First-principles data

pristine rutile SnO₂(110) after adsorption of 1.6 HF/nm², surface area of 1.29 nm² per cell | r2SCAN+rVV10 (remark: from a provisional projection; sensitive to the slab's thickness) | average H–O ICOHP of added H bonded to 1 O -9.22 eV | ICOBI-derived mean bond order of H–O bonds formed by added H having 1 O in the first coordination shell 0.76